Simulation summary

theta-aluminum oxide (C2/m, monoclinic), missing Al atom neighboring H at an interstitial site (V(Al)–H(i)), charge -1, spin 1/2, on the Al site with 4 O at a mean 1.77 Å, about Cs symmetry, nucleus: O with 4 Al at 1.80 to 2.02 Å, 2.61 Å from the atom with the most spin, mean of 2 alike; HSE06; principal ¹⁷O hyperfine value (smallest in size) -1.48 MHz; principal ¹⁷O hyperfine value (middle in size) -1.53 MHz; principal ¹⁷O hyperfine value (largest in size) -18.7 MHz; core-polarization part of the isotropic ¹⁷O hyperfine coupling 4.39 MHz